* diamond cubic Si (Fd-3m), vacancy of Si, net spin 1 μB at charge -1 and 0 μB at charge -2: HSE06 (remark: the spin is unsure) (-/2-) defect level above the top of the valence band 0.94 eV, (-/2-) defect level below the bottom of the conduction band 0.20 eV
* Mo (Im-3m), free-standing 0.95 nm thick (100) film, 6 atomic layers: r2SCAN (remark: this method missed its lab check on elements' work functions) workfunction ϕ 3.73 eV
* I_Ru defect 0.7 Å below the Ru(10-10) surface, off-site relaxation of I: r2SCAN+rVV10 on rescaled rev-vdW-DF2 geometries (remark: the same calculation in rev-vdW-DF2 missed its lab check on pure metals) E_sub (I from HI(g) − ½H2(g), Ru to Ru(s)) -1.63 eV, energy change on moving the impurity to this site from an equivalent site 4.6 Å below the surface -5.59 eV
* amorphous In-Ga-Zn oxide (In:Ga:Zn = 2:2:1), O atom (bonded to 3 Ga; 3.39 Å from the defect) at interstitial H (charge -1; as a hydroxyl; nearest metals Ga at 2.4 Å, In at 2.6 Å, In at 2.7 Å, In at 3.2 Å and In at 3.2 Å): r2SCAN (remark: not checked against measurements; a learned potential made the glass; metals trap two of the electrons, and in HSE06 such forms are almost never as stable as charge +1; includes a lasting rearrangement of the glass; without the cell's charged background, about 0.2 eV higher per unit of positive charge; with the core hole its sign may differ) initial-state ΔBE(O 1s) vs. the O mean in the defect-free film 0.63 eV, O 1s binding energy shift without final-state effects, relative to the same atom in the absence of the defect 0.03 eV
* Ga2O3 in the amorphous phase, Ga atom (bonded to 4 O; 3.70 Å from the defect) at an O vacancy (charge 0; the missing O was bonded to 3 Ga; nearest metals Ga at 1.7 Å, Ga at 1.9 Å, Ga at 3.1 Å, Ga at 3.2 Å and Ga at 3.7 Å): HSE06 on r2SCAN geometries (remark: such values missed their lab check; a learned potential made the glass; includes a lasting rearrangement of the glass; the sign means little, as η is near 1) ⁷¹Ga quadrupole coupling constant (C_Q) 18.1 MHz
* CsCl-type RuAl Σ3 (112)[1-10] symmetric tilt boundary with P replacing Al, areal solute density 1.15 atoms/nm²: r2SCAN + Landauer transport (remark: this method missed its lab check on pure metals' clean boundaries; the solute hardly binds there; the solute's site lies off the boundary plane; may not be converged) change in specific resistance relative to the clean grain boundary 0.002 fΩ m², area-normalized resistance 0.657 fΩ m², mean electron reflection probability 47.2 %, G/A (Landauer) 0.7185 ×10¹⁵ S/m²
* cubic wolfram (Pm-3n), hydrogen interstitial migration, 1 × 10⁵ Pa H2, excl. tunneling, ideal dilute solution assumed with no compound forming: r2SCAN + harmonic transition-state theory (remark: this method missed its lab check on activation energies) base-10 logarithm of the permeability in atoms per meter per second at 100 °C 7.2, base-10 logarithm of the permeability in atoms per meter per second at 400 °C 12.5, base-10 logarithm of the permeability in atoms per meter per second at 800 °C 14.9
* decomposition of adsorbed CH3NH to adsorbed CH3 and adsorbed NH on Al/Co-terminated CoAl(110): harmonic transition-state theory on optB88-vdW//rev-vdW-DF2 (remark: the same calculation in rev-vdW-DF2 missed its lab check on barriers) log10 of the forward rate coefficient in s⁻¹ at 200 °C -0.1, log10 of the forward rate coefficient in s⁻¹ at 300 °C 2.2, log10 of the forward rate coefficient in s⁻¹ at 400 °C 3.8, common logarithm of the rate constant of the back reaction in s⁻¹ per site, at 300 °C and unit coverages -3.8
* surface reaction Al(N(CH3)2)3(ads) + CuCl(ads) → Al(N(CH3)2)3Cl(ads) + Cu(ads) on θ-CuAl2(001) with Al termination: harmonic transition-state theory on RPBE//rev-vdW-DF2 (remark: the surface itself rearranges) 200 °C forward rate constant per site at unit coverages, log10(k/s⁻¹) 1.2, 300 °C forward rate constant per site at unit coverages, log10(k/s⁻¹) 3.0, 400 °C forward rate constant per site at unit coverages, log10(k/s⁻¹) 4.3, common logarithm of the rate constant of the back reaction in s⁻¹ per site, at 300 °C and unit coverages 6.6
* the reaction Al(EtCp)I* → AlI* + (EtCp)* on Al/Ir-terminated IrAl(110): optB88-vdW//rev-vdW-DF2 (remark: the same calculation in rev-vdW-DF2 missed its lab check) forward barrier E_a,fwd, referenced to the adsorbed reactant 0.19 eV
* gaseous B(NMe3)⁺, singlet, cation of: (trimethylamine)boron: ωB97X-D3(BJ) zero-point vibrational energy (ZPVE) 3.384 eV
* CH3CHCH2 on Al-terminated gamma-TiAl(110): optB88-vdW//rev-vdW-DF2 (remark: the same calculation in rev-vdW-DF2 missed its lab check on binding energies) harmonic-oscillator adsorption free energy at 10 Pa, 200 °C 0.70 eV, harmonic-oscillator adsorption free energy at 10 Pa, 300 °C 0.93 eV, harmonic-oscillator adsorption free energy at 10 Pa, 400 °C 1.15 eV
* amorphous gallium zinc oxide with an atomic Ga:Zn ratio of 2:1, Ga atom (with a share of the trapped electrons; neighbours O at 1.88, 1.90 and 1.95 Å; nearest metal Ga at 2.40 Å; 2.98 Å from the defect) at an O vacancy holding one H (charge -1; as H on metal; the missing O was bonded to 3 Ga; nearest metals Ga at 1.9 Å, Ga at 1.9 Å, Ga at 2.3 Å, Zn at 3.2 Å and Ga at 3.3 Å): LAK ΔSCF on r2SCAN geometries (remark: not checked against measurements; a learned potential made the glass; metals trap two of the electrons, and in HSE06 such forms are almost never as stable as charge +1; without the cell's charged background, about 0.2 eV higher per unit of positive charge) Ga 2p core-level binding energy shift relative to the Ga average in the defect-free film -0.60 eV
* interstitial O in loosely packed, low-density amorphous InGaZnO4 (5.53 g/cm³), at a site where it rests at charge 0 as a peroxide ion, with O bonded to In at 2.29 Å, In at 2.29 Å, and O bonded to In at 2.12 Å, In at 2.22 Å, In at 2.31 Å, Fermi level at the conduction band minimum, against ½O2: r2SCAN (remark: a learned potential made the glass; not checked against measurements, and a related check on crystals missed; a single hole may be bound too weakly; one site in one model) defect formation energy, q = -1 0.09 eV
* oxygen vacancy near the a-SiO2/a-InGaZnO4 interface, a-SiO2 side, 4.3 Å from interface 2, site with 2 Si nearest neighbors: TASK (remark: one site in one model; includes a wider rearrangement of the stack; not converged with the cell's size; the same calculation in HSE06 missed its lab check) trap energy E_T − E_V for the +2/0 transition, with respect to the a-InGaZnO4 valence band 2.03 eV
* the gas-phase dissociative ionization e⁻ + SiMe3(StBu) → SiMe3 + StBu⁺ (rearranged) + 2 e⁻: r2SCAN-D4//ωB97X-D3(BJ) (remark: not checked against measurements) minimum energy thermochemically required for the reaction at 0 K 9.88 eV
* gas-phase DI process e⁻ + SiF4(NH3) → 2e⁻ + SiF4⁺ + NH3: r2SCAN-D4//ωB97X-D3(BJ) (remark: not checked against measurements) minimum energy thermochemically required for the reaction at 0 K 15.07 eV
* gas-phase dissociation CoCl2(OMe2) → CoCl(OMe2) + Cl: PBE0-D3(BJ)//ωB97X-D3(BJ) (remark: not checked against measurements) bond dissociation energy (BDE) at 0 K 3.87 eV
* gas-phase dissociation Nb(NtBu)Cl → Nb(NtBu) + Cl: PBE0-D3(BJ)//ωB97X-D3(BJ) (remark: not checked against measurements) bond dissociation energy (BDE) at 0 K 4.64 eV
* cubic diindium trioxide, tin-vacancy pair (SnIn–VIn), charge -1, spin 1/2, on the In site with 6 O at a mean 2.18 Å and the In site with 6 O at a mean 2.19 Å, about C1 symmetry, nucleus: O with 3 In at 2.20 to 2.28 Å, with the most spin: r2SCAN on HSE06 geometries (remark: this charge is never the stable one; in a test radical the isotropic part was over 25% off the all-electron value) isotropic hyperfine interaction with the oxygen-17 nucleus -91.3 MHz, axial component of the ¹⁷O hyperfine tensor, (A∥ − A_iso)/2 -112 MHz
* gaseous Ru(CO)2(PH3), name: dicarbonyl(phosphine)ruthenium: CCSD(T)//ωB97X-D3(BJ) (remark: not checked against measurements) vertical ionisation energy (VIE) 7.10 eV, ionization energy (adiabatic) 6.96 eV, vertical electron affinity 1.01 eV, electron affinity (adiabatic) 1.24 eV, E(neutral) − E(anion) at the anion's equilibrium geometry 1.73 eV
* gaseous W(CO)2⁻, doublet, anion of: dicarbonyltungsten: ωB97X-D3(BJ) stockholder (Hirshfeld) charge on W -0.30 e, Hirshfeld fragment charge of each CO ligand -0.35 e, net Hirshfeld spin population at the W site 0.72, Hirshfeld-integrated spin density on each CO fragment 0.14
* wurtzite zinc monoxide (P6_3mc), copper replacing zinc (CuZn), charge +1, spin 1, about C1 symmetry, nucleus: Zn with 4 O at 1.95 to 2.05 Å, 3.22 Å from the atom with the most spin: PBEsol on HSE06 geometries (remark: the isotropic part lacks core polarization) isotropic hyperfine coupling constant of ⁶⁷Zn -2.95 MHz, ⁶⁷Zn anisotropic hyperfine constant b (A∥ = a + 2b) 0.64 MHz
* Te–I pair (neutral atoms, isolated), most stable electronic state found, E = 0 for the dissociated atoms: scalar-relativistic MP2 (remark: not checked against measurements) interaction energy at a separation of 0.8 Å 795.4 eV, interaction energy at a separation of 0.9 Å 507.4 eV, interaction energy at a separation of 1 Å 325.8 eV, interaction energy at a separation of 1.1 Å 213.4 eV, interaction energy at a separation of 1.2 Å 143.2 eV, interaction energy at a separation of 1.3 Å 97.75 eV